First-principles data

hexagonal lanthanum oxide, vanadium incorporated on the La sublattice, charge 0, spin 1, about C3v symmetry, nucleus: La with 7 O at 2.34 to 2.73 Å, 3.39 Å from the atom with the most spin, mean of 3 alike; r²SCAN on HSE06 geometries; net spin on the atom (in its Voronoi cell) 0.005 electrons
cubic diamond (carbon), v_C-Si_C complex, charge +1, spin 1/2, about C2h symmetry, nucleus: C with 4 C at 1.53 to 1.54 Å, 4.44 Å from the atom with the most spin, mean of 4 alike; r²SCAN on HSE06 geometries; net spin on the atom (in its Voronoi cell) 0.006 electrons
monoclinic hafnium oxide (space group P2_1/c, No. 14), Y_Hf-S_O complex, charge 0, spin 1/2, on the O site with 3 Hf at a mean 2.08 Å, about C1 symmetry, nucleus: Hf with 7 O at 2.06 to 2.27 Å and 1 S at 2.76 Å, 2.76 Å from the atom with the most spin; r²SCAN on HSE06 geometries (remark: this charge is never the stable one); net spin on the atom (in its Voronoi cell) -0.006 electrons
zinc-blende silicon carbide, H_i-P_Si complex, 3C polytype, charge +1, spin 1/2, about C3v symmetry, nucleus: Si with 4 C at 1.87 to 1.92 Å, 3.15 Å from the atom with the most spin, mean of 6 alike; r²SCAN on HSE06 geometries (remark: this charge is never the stable one); net spin on the atom (in its Voronoi cell) 0.013 electrons
cubic Y2O3 (space group Ia-3), F on O's site next to N on O's site, charge -1, spin 1/2, about C1 symmetry, nucleus: O with 4 Y at 2.21 to 2.29 Å, 2.25 Å from the atom with the most spin; r²SCAN on HSE06 geometries (remark: this charge is never the stable one); net spin on the atom (in its Voronoi cell) 0.067 electrons
rutile titanium dioxide, point defect Ni_Ti, charge +2, spin 1, about Cs symmetry, nucleus: Ti with 6 O at 1.81 to 2.20 Å, 2.2 Å from the atom with the most spin; DD-PBE0 on HSE06 geometries (remark: a lower, rearranged state exists; the ground state is unsure); net spin on the atom (in its Voronoi cell) -0.030 electrons
HfZrO4 (space group Pc), Sc on Hf's site next to Ta on Hf's site, polar orthorhombic phase, Hf and Zr in alternate (001) planes, charge +1, spin 1/2, about C1 symmetry, nucleus: Ta with 7 O at 1.92 to 2.24 Å, part of the defect, 4.35 Å from the atom with the most spin; PBEsol on HSE06 geometries; net spin on the atom (in its Voronoi cell) 0.000 electrons
monoclinic zirconia, point defect Pt_Zr, charge +1, spin 1/2, about C1 symmetry, nucleus: Pt with 6 O at 1.93 to 2.10 Å, part of the defect, 1.93 Å from the atom with the most spin; DD-PBE0 on HSE06 geometries; net spin on the atom (in its Voronoi cell) 0.294 electrons
diamond cubic silicon, Na_i-Zn_Si complex, charge 0, spin 1/2, about Cs symmetry, nucleus: Si with 3 Si at 2.33 to 2.40 Å, 1 Zn at 2.45 Å and 1 Na at 2.73 Å, 4.02 Å from the atom with the most spin, mean of 2 alike; PBEsol on HSE06 geometries (remark: probably depends on the cell's size); net spin on the atom (in its Voronoi cell) 0.025 electrons
IGZO (InGaZnO4) (space group P2/m, No. 10), point defect Ir_Ga, Ga and Zn ordered in rows, charge 0, spin 1, about Cs symmetry, nucleus: Ir with 5 O at 2.02 to 2.10 Å, part of the defect and with the most spin; r²SCAN on HSE06 geometries; net spin on the atom (in its Voronoi cell) 1.386 electrons
α-alumina (space group R-3c, No. 167), Y_Al-Y_Al complex, charge -1, spin 1/2, about C1 symmetry, nucleus: Y with 7 O at 2.09 to 3.02 Å, part of the defect, 3.25 Å from the atom with the most spin; PBEsol on HSE06 geometries; net spin on the atom (in its Voronoi cell) 0.223 electrons
wurtzite AlN (space group P63mc), Au on Al's site, charge +2, spin 1, about C3v symmetry, nucleus: Al with 4 N at 1.86 to 1.92 Å, 1.92 Å from the atom with the most spin, mean of 3 alike; r²SCAN on HSE06 geometries; net spin on the atom (in its Voronoi cell) -0.001 electrons
zircon-type hafnium silicate, H_i-F_O complex, charge -1, spin 1/2, about C1 symmetry, nucleus: Si with 4 O at 1.62 to 1.63 Å, 2.98 Å from the atom with the most spin; DD-PBE0 on HSE06 geometries (remark: this charge is never the stable one); net spin on the atom (in its Voronoi cell) 0.002 electrons
wurtzite gallium nitride (space group P6_3mc, No. 186), N_i-Fe_Ga complex, charge +1, spin 5/2, about C1 symmetry, nucleus: Fe with 5 N at 1.90 to 2.03 Å, part of the defect and with the most spin; HSE06 hybrid DFT (remark: a state with opposed spins is lower; not HSE06's ground state); net spin on the atom (in its Voronoi cell) 3.751 electrons; net s spin on the atom (in its PAW sphere) 0.020 electrons; net p spin on the atom (in its PAW sphere) 0.074 electrons; net d spin on the atom (in its PAW sphere) 3.581 electrons
α-quartz silica, Na_i-Mg_Si complex, charge 0, spin 1/2, about C1 symmetry, nucleus: Si with 4 O at 1.60 to 1.64 Å, 1.64 Å from the atom with the most spin; DD-PBE0 on HSE06 geometries; net spin on the atom (in its Voronoi cell) -0.001 electrons
sinoite (disilicon dinitride oxide), point defect Mn_Si, charge -2, spin 5/2, about C1 symmetry, nucleus: Si with 1 O at 1.64 Å and 3 N at 1.65 to 1.75 Å, 3.07 Å from the atom with the most spin; PBEsol on HSE06 geometries; net spin on the atom (in its Voronoi cell) 0.017 electrons
cassiterite (tin dioxide), point defect Hg_Sn, charge -1, spin 1/2, about C2h symmetry, nucleus: Sn with 6 O at 1.97 to 2.08 Å, 3.22 Å from the atom with the most spin, mean of 2 alike; HSE06 hybrid DFT; net spin on the atom (in its Voronoi cell) -0.001 electrons; net s spin on the atom (in its PAW sphere) -0.002 electrons; net p spin on the atom (in its PAW sphere) -0.001 electrons; net d spin on the atom (in its PAW sphere) 0.001 electrons
diamond-cubic germanium, v_Ge-C_Ge complex, at the measured lattice, charge -2, spin 1, about Cs symmetry, nucleus: Ge with 4 Ge at 2.44 to 2.48 Å, 3.55 Å from the atom with the most spin, mean of 2 alike; DD-PBE0 on HSE06 geometries; net spin on the atom (in its Voronoi cell) 0.040 electrons
ZrSiO4 (space group I41/amd), Al on Si's site next to P on Si's site, charge +1, spin 1/2, about Cs symmetry, nucleus: Al with 4 O at 1.71 to 1.81 Å, part of the defect, 1.81 Å from the atom with the most spin; PBEsol on HSE06 geometries; net spin on the atom (in its Voronoi cell) -0.005 electrons
zinc-blende SiGe (space group F-43m), interstitial vanadium (V, which isn't a vacancy), an ordered alloy, charge +1, spin 2, about Td symmetry, nucleus: Si with 4 Ge at 2.40 Å, 9.91 Å from the atom with the most spin, mean of 12 alike; r²SCAN on HSE06 geometries (remark: the ground state is unsure; a mean over unlike nuclei or directions); net spin on the atom (in its Voronoi cell) 0.002 electrons
zinc-blende GaP (space group F-43m), Pd on Ga's site, charge 0, spin 3/2, about Td symmetry, nucleus: Ga with 4 P at 2.36 to 2.37 Å, 3.84 Å from the atom with the most spin, mean of 12 alike; HSE06 hybrid DFT (remark: the ground state is unsure); net spin on the atom (in its Voronoi cell) 0.019 electrons; net p spin on the atom (in its PAW sphere) 0.007 electrons; net d spin on the atom (in its PAW sphere) 0.009 electrons
cubic indium phosphide (space group F-43m, No. 216), v_In-P_In complex, charge 0, spin 1/2, about Cs symmetry, nucleus: P with 4 P at 2.18 to 2.27 Å, part of the defect, 6.6 Å from the atom with the most spin; PBEsol on HSE06 geometries (remark: a lower, rearranged state exists); net spin on the atom (in its Voronoi cell) 0.000 electrons